First-principles data

formula & symmetry & case & functional & remark & result \\
\hline
θ-Al$_{2}$O$_{3}$ & #12 & K$_\text{i}$, in the most stable geometry along its diffusion pathway & HSE06 & not checked against measurements & lowest principal elastic dipole moment at charge +1 and E$_{F}$ = E$_{v}$ (positive sign: defect expands the lattice) 12.8 eV; intermediate principal value of the elastic dipole tensor (positive = expansive) for charge state +1, Fermi level at the VBM 21.9 eV; elastic dipole tensor, max. principal value (q = +1, E$_{F}$ at VBM, > 0 for expansion) 39.7 eV \\
2H-AlN & - & Si$_\text{Al}$–S$_\text{N}$ center, lowest-energy configuration for each charge state & HSE06 & not checked against measurements & algebraically smallest eigenvalue of P$_{ij}$, the elastic dipole tensor, in the 0 charge state (positive if the crystal expands) 12.9 eV; median of the three elastic dipole tensor eigenvalues for the defect with charge 0 (positive when the crystal tends to expand) 17.1 eV; highest principal component of the elastic dipole tensor, P$_{max}$ (charge state 0, positive for expansion of the host) 21.8 eV \\
baddeleyite (ZrO$_{2}$) & - & Y$_\text{Zr}$–La$_\text{Zr}$ center, lowest-energy configuration for each charge state & r²SCAN & the pair may not be bound; not checked against measurements & lowest principal elastic dipole moment at charge -2 and E$_{F}$ = E$_{v}$ (positive sign: defect expands the lattice) 18.1 eV; intermediate principal value of the elastic dipole tensor (positive = expansive) for charge state -2, Fermi level at the VBM 27.7 eV; elastic dipole tensor, max. principal value (q = -2, E$_{F}$ at VBM, > 0 for expansion) 33.0 eV \\
4H-SiC & #186 & pair made of a vanadium dopant on a Si site and a Cl dopant on a C site, lowest-energy configuration for each charge state & HSE06 & the spin is unsure; not checked against measurements & lowest principal elastic dipole moment at charge +1 and E$_{F}$ = E$_{v}$ (positive sign: defect expands the lattice) 9.7 eV; intermediate principal value of the elastic dipole tensor (positive = expansive) for charge state +1, Fermi level at the VBM 26.9 eV; elastic dipole tensor, max. principal value (q = +1, E$_{F}$ at VBM, > 0 for expansion) 28.7 eV \\
HfO2 & Pca21 & Sc on Hf's site next to a vacancy of O, in its lowest form at each charge & DD-r2SCAN & not checked against measurements & lowest principal elastic dipole moment at charge -1 and E$_{F}$ = E$_{v}$ (positive sign: defect expands the lattice) -4.1 eV; intermediate principal value of the elastic dipole tensor (positive = expansive) for charge state -1, Fermi level at the VBM -2.8 eV; elastic dipole tensor, max. principal value (q = -1, E$_{F}$ at VBM, > 0 for expansion) 1.8 eV \\
bixbyite In$_{2}$O$_{3}$ & #206 & Zn$_\text{In}$–Mg$_\text{In}$ center, lowest-energy configuration for each charge state & r²SCAN & the pair may not be bound; not checked against measurements & lowest principal elastic dipole moment at charge -2 and E$_{F}$ = E$_{v}$ (positive sign: defect expands the lattice) -8.0 eV; intermediate principal value of the elastic dipole tensor (positive = expansive) for charge state -2, Fermi level at the VBM -7.1 eV; elastic dipole tensor, max. principal value (q = -2, E$_{F}$ at VBM, > 0 for expansion) -7.0 eV \\